With DFT-HSE06, we obtain for the (100) surface of tetragonal zircon BiVO4 (I41/amd) (3.7 Å film) an ionization energy of 8.23 eV.

Calculations on the Ag5In2Sn2(010) surface (P-1) (10.2-Å-thick slab) with DFT-r2SCAN yield a surface energy of 0.57 J/m2.

With PBEsol+DMFT, we obtain for the FePt5(110) surface (P4/mmm) (7.7-Å-thick slab) a largest lasting moment of a d shell in the paramagnet of 2.947 μB and a largest instantaneous moment of a d shell of 3.079 μB.

Calculations on a Zn-for-Li substitution (Zn_Li) in LiBaOH (P4/nmm) (substituted fraction x = 1/8) with DFT-r2SCAN yield a lattice constant a of 3.918 Å, a lattice constant c of 7.713 Å, a mean distance from the doped site to its 5 nearest neighbours of 2.020 Å and a change in volume per atom of 1.369 %.

With HISS, we obtain for a free-standing 2D crystal of CaMgP2Se6 an electron affinity of 3.68 eV.

With DFT-HSE06, we obtain for the Hf3RhCo2(110) surface (P4/mmm) (8.9-Å-thick slab) a net magnetic moment of 0.26 μB/atom.

Calculations on a Pd-for-Cu substitution (Pd_Cu) (site 1 of 7) in Ni5Cu7 (P3m1) (14.3% Pd substitution) with DFT-PBEsol yield a lattice constant a of 2.522 Å, a lattice constant c of 24.56 Å, a mean distance from the doped site to its 12 nearest neighbours of 2.572 Å and a change in volume per atom of 3.526 %.

With DFT-PBEsol, we obtain for the LaV6Sn6(10-11) surface (P6/mmm) (4.2-Å-thick slab) a surface energy of 1.44 J/m2.

With DFT-HSE06, we obtain for the PbCd2STe2(11-20) surface (P3m1) (7.0-Å-thick slab) an electron affinity of 3.26 eV.

Calculations on a neutral W-on-Ni antisite (site 2 of 2) in WPtNi2 (I-4m2) (36-atom cell, from the pure elements) with DFT-r2SCAN yield a formation energy of 1.44 eV.

With M06-SX, we obtain for Ti3Pd4Sb4 (I-42m) a calculated band gap of 0.97 eV.

Calculations on a neutral Ni vacancy defect (Vac_Ni) in NiCu6Zn (P4/mmm) (simulation box of 32 atoms) with DFT-r2SCAN yield a mean outward shift of the defect site's first shell of neighbours of -0.015 Å and a largest shift of a host atom of 0.016 Å.

Calculations on YNiCu (Pmma) with DFT-HSE06 yield a density of states within about 0.4 eV of the Fermi level of 0.469 states/eV per atom.

Calculations on the (11-20) surface of RbTlZn2Sb2 (P-3m1) (6.8 Å film) with DFT-r2SCAN yield an electron affinity of 3.08 eV.

In the lab, undoped HfS3 (ZrSe3 type, P21/m) shows an optical gap of 2.8 eV (optical absorption). Calculations on In substituting for S (site 1 of 3) in HfS3 (P21/m) (4.17% In) with DFT-HSE06 yield a calculated widest gap near the Fermi level of 0.251 eV, a calculated gap between filled and empty levels of 0.000 eV and a largest spin moment on one atom of 0.078 μB.

With PET-OMat-S (machine-learned potential), we obtain for GaAl2Sb3 (Cc) a volume of 30.2 Å³/atom.

With DFT-PBEsol, we obtain for Zr4CuSe4S4 (F-43m) a bulk modulus of 69 GPa.

With r2SCAN+SOC, we obtain for LaIn2Sn (P4/mmm) a density of states within about 0.4 eV of the Fermi level of 0.481 states/eV per atom.

With DFT-HSE06, we obtain for the TiAu2(101) surface (I4/mmm) (9.5-Å-thick slab) a density of states within about 0.2 eV of the Fermi level of 0.301 states/eV per atom, a spin polarisation near the Fermi level of -16.78 % and a largest spin moment on one atom of 1.173 μB.

With DFT-PBEsol, we obtain for a Co-for-Cr substitution (Co_Cr) in CuAl2-type Cr2B (substituted fraction x = 1/16) a density of states within about 0.4 eV of the Fermi level of 0.799 states/eV per atom.

Calculations on a neutral Hf vacancy defect (Vac_Hf) in Mg2Sc3Hf (P4/mmm) (relative to the pure elements, supercell of 24 atoms) with DFT-HSE06 (remark: doubtful: it includes the strain energy of another functional's geometry) yield a formation energy of 2.78 eV.

Calculations on the HfPo(11-20) surface (P63/mmc) (3.7-Å-thick slab) with PET-MAD-S 1.6 (machine-learned potential) yield a surface energy of 0.57 J/m2.

With DFT-r2SCAN, we obtain for neutral antisite Ca on the Sr sublattice (Ca_Sr) (site 3 of 5) in Sr14CaMg (P4/mmm) (relative to the pure elements, supercell of 32 atoms) a formation energy of 0.01 eV.

With SOGGA, we obtain for neutral antisite Cu on the S sublattice (Cu_S) (next to 2 Cu, 1 Ga and 1 Mn) in CuMnGaS3 (P1) (simulation box of 36 atoms) a net spin moment of the cell of 0.999 μB and a largest spin moment on one atom of 3.986 μB.

With vdW-DF3-opt2, we obtain for TiSnPtSe6 (P312) (remark: doubtful: it includes the strain energy of another functional's geometry) a formation energy of -0.54 eV/atom.

Calculations on the Fe4ZnGa(010) surface (C2/m) (8.1-Å-thick slab) with DFT-r2SCAN yield a density of states within about 0.2 eV of the Fermi level of 0.480 states/eV per atom, a spin polarisation near the Fermi level of -34.92 % and a largest spin moment on one atom of 2.945 μB.

Calculations on Pt7Cu5 (Pmm2) with DFT-HSE06 yield a density of states within about 0.4 eV of the Fermi level of 0.466 states/eV per atom.

With DFT-r2SCAN, we obtain for the Y2CuAs2(11-20) surface (P63/mmc) (8.1-Å-thick slab) a mean distance to the nearest neighbour of 2.642 Å, a distance between the film's outermost nuclei of 6.420 Å and a shortest distance between two atoms of 2.321 Å.

With PBEsol+SOC, we obtain for a P-for-O substitution (P_O) in Ba2SrSeO6 (Fm-3m) (substituted fraction x = 1/24) a net spin moment of the cell of 1 μB, a largest spin moment on one atom of 0.286 μB and a largest orbital moment on one atom, in size of 0.017 μB.

With DFT-HSE06, we obtain for the (10-11) surface of Y4Pd2Ag (R-3m) (12.6 Å film) a density of states within about 0.2 eV of the Fermi level of 0.610 states/eV per atom.

With DFT-r2SCAN, we obtain for YLu2Au5 (Amm2) a volume of 21.4 Å³/atom.

Calculations on the La2Rh2Pd(101) surface (P4/mbm) (12.0-Å-thick slab) with rev-vdW-DF2 yield a calculated band gap of 0.00 eV.